At the HSE06 on r2SCAN geometries level, an O atom (bonded to 1 In, 1 Ga and 2 Zn; 3.59 Å from the defect) at an O vacancy (charge +2; the missing O was bonded to 1 In and 3 Zn; nearest metals Zn at 2.0 Å, Zn at 2.1 Å, In at 2.3 Å, Zn at 2.6 Å and In at 3.2 Å) in amorphous InGaZnO4 (remark: such values missed their lab check; a learned potential made the glass) shows a NQCC C_Q for ¹⁷O of -2.97 MHz.